Simulation summary

In4AlP3SbAs (Pm); DFT-LDA; enthalpy of mixing ΔH_mix from the R3m end members In4AlP3As2 and In4AlP3Sb2: 3.731 meV atom⁻¹